1. amorphous SiO$_2$ surface with an OH density of 4.1 nm⁻², reaction O-H* + Ru(EtCp)2 → O-Ru(EtCp)* + EtCpH (Ru(EtCp)2 = bis(ethylcyclopentadienyl)ruthenium) at a full inhibitor layer of benzotriazole (bound by benzotriazole + OH* → C6H4N3* + H2O; 2.1 per nm²), less one molecule per cell,, 1.45 nm² cell, gas at 10 Pa: transition-state theory on rev-vdW-DF2//r²SCAN+rVV10 (remark: not checked against measurements; one patch of a glass that a learned potential made; the reference layer relaxed to a lower form; the slab has a lower form; with estimated vibrations) Arrhenius activation energy for reaction from the adsorbed state (250 °C) 1.51 eV, base-10 logarithm of the unimolecular rate constant from the adsorbed state in s⁻¹ at 250 °C -0.8, log10 of the reverse rate constant in s⁻¹ at 250 °C 7.4, E$_a$ for desorption of the gaseous product (Arrhenius, 250 °C) 1.31 eV, log10 k in s⁻¹ for the product desorption step at 250 °C 2.5, log10 of the site-normalized forward reaction rate in s⁻¹ at 250 °C, treating the reaction as irreversible -8.3